Simulation summary

We ran r²SCAN on Zr5ZnSn3 [P63/mcm] and found that its shear modulus is 74.3 GPa, its Young's modulus is 183 GPa, its Poisson ratio is 0.23, its density is 7.60 g/cm³, its hydrostatic bulk modulus is 115 GPa and its universal anisotropy index is 0.04.

When PtZnGa [Cm] is calculated with r²SCAN, the volume is 16.8 Å³/atom.

When Ba4Sc3UO12 [Im-3m] is calculated with r²SCAN, the interband ε2 (0.5 eV) is 2.9, the interband ε2 (0.75 eV) is 5.1, the interband ε2 (1 eV) is 1.2, the interband ε2 (1.25 eV) is 0.68, the interband ε2 (1.5 eV) is 1.0 and the interband ε2 (2 eV) is 0.40.

When Cr3SeI4Cl3 [P3m1] is calculated with r2SCAN+U+rVV10, the energy above hull is 41 meV/atom, the density is 4.50 g/cm³ and the formation energy with spin-orbit coupling is -0.857 eV/atom.

When V6MnAl [Pm-3] is calculated with r²SCAN, the mean Bader basin volume (V) is 12.6 Å³, the mean Bader basin volume (Mn) is 16.1 Å³ and the mean Bader basin volume (Al) is 14.5 Å³.

We ran r2SCAN+rVV10 on calcium bismuth selenide (CaBi<sub>2</sub>Se<sub>4</sub>) [R-3m, #166] and found that its electrons per atom (filled shells, Bi 6s) is 2.0, its band centre from the valence band top (filled shells, Bi 6s) is -10.39 eV, its electrons per atom (filled shells, Bi 6p) is 2.3, its electrons per atom (filled shells, Se 4p) is 4.8 and its band centre from the valence band top (filled shells, Se 4p) is -2.30 eV.

When C<sub>7</sub>H<sub>13</sub>N<sub>3</sub>O<sub>3</sub> [P-1, #2] is calculated with r2SCAN+rVV10, the distance to the next valence band is 0.00 eV.

We ran r²SCAN on NiPdAu<sub>2</sub> intermetallic [P4/mmm, #123] and found that its electrons per atom (filled shells, Ni 3d) is 8.8, its band centre from the Fermi level (filled shells, Ni 3d) is -1.45 eV, its electrons per atom (filled shells, Pd 4d) is 9.4, its band centre from the Fermi level (filled shells, Pd 4d) is -2.08 eV, its electrons per atom (filled shells, Au 5d) is 9.7 and its band centre from the Fermi level (filled shells, Au 5d) is -4.38 eV.

When Y<sub>6</sub>As<sub>5</sub>Te [C2/m, #12] is calculated with r2SCAN+rVV10, the reflectance (450 nm) is 36 %, the reflectance (550 nm) is 37 %, the reflectance (633 nm) is 34 % and the reflectance (650 nm) is 34 %.

We ran r2SCAN+U on barium neodymium manganese oxide (BaNdMn<sub>2</sub>O<sub>5</sub>) [P4/mmm, #123] (remark: metallic, and in good metals electrons carry most of the heat) and found that its bulk over shear modulus is 1.78, its longitudinal sound speed is 6.00 km/s, its transverse sound speed is 3.40 km/s, its mean sound speed is 3.78 km/s, its Debye temperature is 472 K and its minimum lattice thermal conductivity is 1.3 W/(m K).

We ran r2SCAN+U on thallium manganese molybdenum fluoride (TlMnMoF<sub>6</sub>) [P-31c, #163] and found that its field gradient Vzz (Mo) is 2.37 ×10²¹ V/m², its field gradient's asymmetry (Mo) is 0.00, its quadrupole coupling size (Mo) is 1.26 MHz, its highest NQR line (Mo) is 0.379 MHz, its field gradient Vzz (F) is 6.32 ×10²¹ V/m² and its field gradient's asymmetry (F) is 0.88.

When Na<sub>5</sub>Fe<sub>2</sub>(CO<sub>3</sub>)<sub>2</sub>(PO<sub>4</sub>)<sub>2</sub> [Pm, #6] is calculated with r2SCAN+U shifted to the HSE06 gap, the refractive index at long wavelengths is 1.65, the electronic permittivity is 2.72, the refractive index at 589 nm is 1.69, the birefringence at long wavelengths is 0.100, the birefringence at 589 nm is 0.113 and the onset of direct absorption at 1 per μm is 2.39 eV.

When MnPtCuGa intermetallic [F-43m, #216] is calculated with r2SCAN + spin-orbit coupling, the spin magnetisation is 0.86 T.

We ran r²SCAN on Ta<sub>6</sub>NbRu<sub>2</sub> intermetallic [C2/m, #12] and found that its unscreened plasma energy of free electrons is 5.00 eV, its least unscreened plasma energy over polarisations is 4.67 eV, its lowest plasmon is 15.61 eV, its plasmonic quality −ε1/ε2 at 633 nm is 0.09, its sunlight absorbed by an opaque piece is 35 % and its daylight through a 10 nm film is 15 %.

We ran r²SCAN on Sr<sub>3</sub>Cu<sub>2</sub>Sn<sub>4</sub> intermetallic [C2/m, #12] and found that its mean Bader basin volume (Sr) is 21.3 Å³, its mean Bader basin volume (Cu) is 23.3 Å³ and its mean Bader basin volume (Sn) is 37.2 Å³.

We ran r2SCAN+U on strontium iron oxide (Sr<sub>16</sub>Fe<sub>16</sub>O<sub>43</sub>) [P-1, #2] and found that its energy of formation is -2.31 eV/atom.